Simulation summary

Si nitride Si-N bond cleavage by HF + H₃O⁺ (Si(OH)₃-N(SiH₃)₂ cluster, water as solvent) (3 further explicit waters, etchant at 1 mol/L, its parts already together, associative path) was studied in ωB97M-V/C-PCM//B3LYP-D4 (remark: this method missed its lab check; the change with temperature is unreliable; ωB97M-V's Si-N barriers are far below those from measured etch rates), where its decadic logarithm of the Eyring–Polanyi rate per bond in s⁻¹ at 80 °C with the pre-formed etchant complex at 1 mol dm⁻³ equals 4.5. Within LC-ωPBE-D3(BJ)/SMD//B3LYP-D4, hydrolysis of the Ge–O bond of GeF₃-OSiH₃ (a cluster model of SiGe oxide) in aqueous solution (3 further explicit waters, in pure water, associative path) (remark: this method missed its lab check; the change with temperature is unreliable) is found to have a base-10 logarithm of the per-bond Eyring rate (s⁻¹) in neat water at 80 °C of 5.4 and a base-10 logarithm of the per-bond Eyring rate (s⁻¹) in neat water at 160 °C of 6.8. the aqueous oxidation of the Si-C bond of Si(OH)3-CH2SiH3 (a cluster model of SiC or SiCO) by HO2⁻ (3 further explicit waters, etchant at 1 mol/L, multistep oxidation) was studied in PBE0-D3(BJ)/SMD//B3LYP-D4 (remark: this method missed its lab check; the change with temperature is unreliable), where its log10 k (Eyring, per bond, k in s⁻¹, 80 °C, 1 M etchant) equals -4.2. Within ωB97M-V/C-PCM//B3LYP-D4, the aqueous cleavage of the Si-N bond of Si(NH2)2-NH in the ring Si(NH2)2NH(SiH2NH)2 (a cluster model of silicon nitride) by HF with H3O⁺ (3 further explicit waters, etchant at 1 mol/L, its parts already together, associative path) (remark: this method missed its lab check; the change with temperature is unreliable; probably overstates the barrier, as another protonated group would leave first; another path, with a much lower barrier, may be taken instead; ωB97M-V's Si-N barriers are far below those from measured etch rates) is found to have a decadic logarithm of the Eyring–Polanyi rate per bond in s⁻¹ at 80 °C with the pre-formed etchant complex at 1 mol dm⁻³ of 7.9. Within PBE0-D3(BJ)/SMD//B3LYP-D4, Zr–O bond cleavage in ZrF₃-OZr(OH)₃ (a cluster model of ZrO₂) by HCl in aqueous solution (3 further explicit waters, etchant at 1 mol/L, its parts already together, a path on which the metal first binds the new group) (remark: this method missed its lab check; the change with temperature is unreliable; the metal has fewer neighbors than in many solids, so may react far more easily than its film; the metal may hold too few waters; ωB97M-V's barriers on metals are below measured ones; forms with a further bridge, which can be much lower, were left out) is found to have a decadic logarithm of the Eyring–Polanyi rate per bond in s⁻¹ at 80 °C with the pre-formed etchant complex at 1 mol dm⁻³ of 4.7. Within r2SCAN-D4/SMD//B3LYP-D4, the aqueous cleavage of the Ga-N bond of [Ga(OH)3-NH2]⁻ (a cluster model of GaN in an alkali) by acid hydrolysis with H3O⁺ (3 further explicit waters, etchant at 1 mol/L, hydrolysis) (remark: this method missed its lab check; the change with temperature is unreliable; the metal has fewer neighbors than in many solids, so may react far more easily than its film; the metal may hold too few waters; ωB97M-V's barriers on metals are below measured ones) is found to have a log10 k (Eyring, per bond, k in s⁻¹, 80 °C, 1 M etchant) of 7.4 and a log10 k (Eyring, per bond, k in s⁻¹, 160 °C, 1 M etchant) of 8.5. the cleavage of the Ge-O bond in the Ge model cluster GeH(GeH₃)₂-OH by aqueous HCl (3 further explicit waters, etchant at 1 mol/L, its parts already together, associative path) was studied in ωB97M-V/C-PCM//B3LYP-D4 (remark: this method missed its lab check; the change with temperature is unreliable), where its decadic logarithm of the Eyring–Polanyi rate per bond in s⁻¹ at 80 °C with the pre-formed etchant complex at 1 mol dm⁻³ equals 8.6. the aqueous cleavage of the Ge-F bond of Ge(OH)3-F by H2O2 (keeping its O-O bond) (3 further explicit waters, etchant at 1 mol/L, associative path) was studied in r2SCAN-D4/SMD//B3LYP-D4 (remark: this method missed its lab check; the change with temperature is unreliable), where its log10 k (Eyring, per bond, k in s⁻¹, 80 °C, 1 M etchant) equals 5.6.